Calculated properties

We ran MACE-MPA-0 (machine-learned potential) on a Zn-for-Al substitution (next to 1 As and 3 P) in ordered AlP0.5As0.5 in R3m, No. 160 (+4.5% equibiaxial strain in (0001) ∥ cubic {111}, replacing 1 in every 14) and found that its ΔE_sub is 0.62 eV.